DFT results

formula; space group; theory; elastic shear modulus [GPa]; elastic modulus [GPa]
Rb2Cu2TiTe4; P4_2/mcm, No. 132; r²SCAN+rVV10; 17; 42
Zr2ZnSi2As2; P-4m2, No. 115; GGA-PBEsol; 73; 180
AgCuHgZnBr6; C2, No. 5; r²SCAN+rVV10; 5.6; 15.4
SiBCP; R3m; r²SCAN+rVV10; 175; 402
Li2In4AlAs3Se4; Cmc2_1, No. 36; r²SCAN+rVV10; 20; 52
In2Al3Sb5; I-4m2, No. 119; r²SCAN+rVV10; 28; 71
MgCu; Pm-3m, No. 221; r²SCAN; 42; 106
orthorhombic YF3; Pnma; r²SCAN; 55; 145
La3Cu3BiAs3; R3c, No. 161; r²SCAN; 43; 108
Ir2Sb5As; C2/m, No. 12; r²SCAN; 70; 174
LiMnCuAl; F-43m, No. 216; r²SCAN; 64; 157
CeTiN2; Pmmn; r²SCAN; 108; 265
HfTi4InGaC3; R3m, No. 160; r²SCAN; 119; 283
TlAgTe2; I-42d, No. 122; r²SCAN+rVV10; 12; 32
Sr3SnTe4; Pm-3m; r²SCAN+rVV10; 23; 57
orthorhombic WO2; Pnma; r²SCAN; 136; 343